Calculated properties

Ti16C5N3 [Cm] was studied in r2SCAN, where its volume equals 13 Å³ per atom.
InGa3N4 [#156] was studied in r2SCAN, where its elastic constant (C11) equals 304 GPa, its elastic constant (C12) equals 117 GPa, its elastic constant (C13) equals 95.8 GPa, its elastic constant (C33) equals 364 GPa, its elastic constant (C44) equals 74.6 GPa and its elastic constant (C14) equals -0.6 GPa.
Within r2SCAN, BeAl2Se4 [#82] is found to have a nearest neighbours (Be–Se) of 2.27 Å and a nearest neighbours (Al–Se) of 2.40 Å.
VPt12In3 [#123] was studied in r2SCAN, where its magnetisation equals 0.039 T and its spin polarisation at Fermi level equals 9 %.